We ran transition-state theory on optB88-vdW//r²SCAN+rVV10 (no better than guessing on published processes) on the initial uptake of bis(cyclopentadienyl)ruthenium after the inhibitor bis(dimethylamino)dimethylsilane (100 Pa; a layer with a one-molecule gap in each cell wherever it stays) on clean TiN(100) vs. amorphous Si3N4 (4.3 NH2/nm², 4.3 NH/nm²) (P_prec = 10 Pa) (remark: r2SCAN+rVV10 missed its lab check on sticking probabilities; first steps on ideal surfaces, not a film's selectivity; one patch of a glass that a learned potential made; the slab has a lower form; this approach missed its lab check on selectivity; uptake on TiN(100) is rough) and found that its log10(rate on TiN(100) / rate on Si3N4) at 150 °C is 17.2 and its log10(rate on TiN(100) / rate on Si3N4) at 250 °C is 14.1.